Calculated properties

monoclinic SnTiSe3Te (Cm) / HSE06 / density of states within about 0.2 eV of the Fermi level: 0.118 states/eV per atom
tetragonal AuSO4 (I-4) / PBEsol+D3 (remark: doubtful: a missing or small moment may come from starting with too little spin, or none) / density of states within about 0.2 eV of the Fermi level: 0.669 states/eV per atom
cubic Y3GeC (Pm-3m) / TM / density of states within about 0.2 eV of the Fermi level: 0.438 states/eV per atom
tetragonal YPd6Sb (P4/mmm), ε_[001] = +2.4%, uniaxial / LDA / density of states within about 0.2 eV of the Fermi level: 0.396 states/eV per atom